When sodalite-type Sr4Al6O12Te is calculated with DFT-r2SCAN, the average Bader volume of Sr is 19.9 Å³, the average Bader volume of Al is 3.5 Å³, the average Bader volume of O is 19.9 Å³ and the average Bader volume of Te is 75.4 Å³. When BaTi5O11 [P21/c] is calculated with DFT-r2SCAN, the average Bader volume of Ba is 23.0 Å³, the average Bader volume of Ti is 6.9 Å³ and the average Bader volume of O is 13.1 Å³. When C35H33NO4S [P1, no. 1] is calculated with r2SCAN+rVV10, the average Bader volume of C is 10.4 Å³, the average Bader volume of H is 6.4 Å³, the average Bader volume of O is 18.3 Å³, the average Bader volume of N is 11.4 Å³ and the average Bader volume of S is 5.5 Å³. We ran r2SCAN+rVV10 on Th2OsI2 [R-3m, no. 166] and found that its average Bader volume of Th is 23.6 Å³, its average Bader volume of Os is 29.9 Å³ and its average Bader volume of I is 44.6 Å³. When C16H13N3O4 [P-1, no. 2] is calculated with r2SCAN+rVV10, the average Bader volume of C is 9.1 Å³, the average Bader volume of H is 5.8 Å³, the average Bader volume of O is 16.0 Å³ and the average Bader volume of N is 14.5 Å³. When Sc3CoSi3 [C2/m, no. 12] is calculated with DFT-r2SCAN, the average Bader volume of Sc is 11.4 Å³, the average Bader volume of Co is 15.4 Å³ and the average Bader volume of Si is 22.2 Å³. We ran r2SCAN+rVV10 on NHS2O4F2 [P2_1, no. 4] and found that its average Bader volume of N is 13.4 Å³, its average Bader volume of H is 2.2 Å³, its average Bader volume of S is 3.9 Å³, its average Bader volume of O is 17.8 Å³ and its average Bader volume of F is 14.8 Å³. We ran r2SCAN+rVV10 on C17H13BrN4O2 [P-1] and found that its average Bader volume of C is 9.0 Å³, its average Bader volume of H is 6.1 Å³, its average Bader volume of O is 16.9 Å³, its average Bader volume of N is 14.9 Å³ and its average Bader volume of Br is 34.3 Å³. We ran r2SCAN+rVV10 on Ca2ZnSbP [P21/m] and found that its average Bader volume of Ca is 15.1 Å³, its average Bader volume of Zn is 20.1 Å³, its average Bader volume of Sb is 47.0 Å³ and its average Bader volume of P is 33.9 Å³. We ran r2SCAN+U on RbFe(SO4)2 [P-3, no. 147] and found that its average Bader volume of Rb is 26.4 Å³, its average Bader volume of Fe is 7.5 Å³, its average Bader volume of S is 3.5 Å³ and its average Bader volume of O is 15.6 Å³. When Tl4TeO5 [P-1, no. 2] is calculated with DFT-r2SCAN, the average Bader volume of Tl is 27.2 Å³, the average Bader volume of Te is 9.0 Å³ and the average Bader volume of O is 13.9 Å³. We ran r2SCAN+U on CaCdUF8 [I-4m2, no. 119] and found that its average Bader volume of Ca is 11.5 Å³, its average Bader volume of Cd is 13.9 Å³, its average Bader volume of U is 16.1 Å³ and its average Bader volume of F is 14.8 Å³.